First-principles data

With GGA-PBEsol, we obtain for Na2CuP (Cmcm) (+1.2% uniaxial strain along [100]) a longest Na bond length in the first coordination shell of 3.287 Å and a mean strain normal to the load axis of -0.099 %.
Calculations on sodium azide (NaN<sub>3</sub>) (C2/m) (at 4.5 GPa) with GGA-PBEsol yield a longest Na bond length in the first coordination shell of 2.411 Å and a dilatation ΔV/V of -16.14 %.